## MgNiO6Ti2 in #146
r²SCAN+U results
first moment of the normalized magnesium partial phonon density of states: 318 cm⁻¹
first moment of the normalized nickel partial phonon density of states: 215 cm⁻¹
first moment of the normalized titanium partial phonon density of states: 330 cm⁻¹
first moment of the normalized oxygen partial phonon density of states: 454 cm⁻¹